Calculated properties

We ran DFT (LDA) on tin diselenide (SnSe2) (space group Fd-3m) (remark: doubtful: it includes the strain energy of another functional's geometry) and found that its energy difference ΔE with respect to the octahedral 1T phase is 10.13 meV/atom.
When hafnium disulfide (HfS2) (space group Fd-3m) is calculated with LDA (VWN) (remark: doubtful: it includes the strain energy of another functional's geometry), the energy difference ΔE with respect to the octahedral 1T phase is 10.97 meV/atom.